According to r2SCAN+D3(BJ), Zn_In in a sheet of In₂Po₅ (1 out of 10) (remark: doubtful) has a total spin moment m_s of the cell of 0.499 μ_B and a highest spin moment of any atom of 0.074 μ_B.